formula & space group & case & functional & remark & result \\
\hline
Mg2GeO4 & Pnma & Li on Mg's site, site 4a at 0 0 0 & DD-RSH-CAM & further charges may be stable & E(−/0) - E$_{VBM}$ 2.67 eV; E$_{CBM}$ - E(−/0) 4.95 eV \\
monoclinic NaSbS$_{2}$ & - & Mg dopant on a Na site (Mg$_\text{Na}$) & r2SCAN with HSE06 band edges & further charges may be stable & E(−/+) - E$_{VBM}$ 1.38 eV; E$_{CBM}$ - E(−/+) 0.20 eV \\
BaZr(BO$_{3}$)$_{2}$ & R$\bar{3}$ & O monovacancy (V$_\text{O}$) & HSE06 & further charges may be stable & E(0/2+) - E$_{VBM}$ 3.38 eV; E$_{CBM}$ - E(0/2+) 2.68 eV; E(−/0) - E$_{VBM}$ 5.28 eV; E$_{CBM}$ - E(−/0) 0.78 eV; E(2−/−) - E$_{VBM}$ 5.80 eV; E$_{CBM}$ - E(2−/−) 0.26 eV \\
SrLaSbTe & R3m & Te monovacancy (V$_\text{Te}$) & r2SCAN+rVV10 with HSE06 band edges & further charges may be stable & E(+/2+) - E$_{VBM}$ 0.44 eV; E$_{CBM}$ - E(+/2+) 0.47 eV \\
AgScS$_{2}$ & P$\bar{3}$m1 & Sc monovacancy (V$_\text{Sc}$) & r2SCAN with HSE06 band edges & - & E(3−/+) - E$_{VBM}$ 0.27 eV; E$_{CBM}$ - E(3−/+) 1.67 eV \\
GeAt$_{4}$O$_{12}$ & P$\bar{1}$ & interstitial O (O$_\text{i}$) & r2SCAN with HSE06 band edges & - & E(0/+) - E$_{VBM}$ 0.87 eV; E$_{CBM}$ - E(0/+) 2.44 eV; E(2−/0) - E$_{VBM}$ 1.65 eV; E$_{CBM}$ - E(2−/0) 1.65 eV \\
Li$_{6}$Ho(BO$_{3}$)$_{3}$ & P2$_{1}$/c & F dopant on an O site (F$_\text{O}$), site multiplicity 4, Wyckoff letter e, coordinates 0.41 0.55 0.32 & r2SCAN with HSE06 band edges & 4f levels left out & E(−/+) - E$_{VBM}$ 4.90 eV; E$_{CBM}$ - E(−/+) 1.69 eV \\
Y2WO6 & P212121 & Nb on W's site & DD-RSH-CAM & - & E(−/0) - E$_{VBM}$ 2.19 eV; E$_{CBM}$ - E(−/0) 4.05 eV \\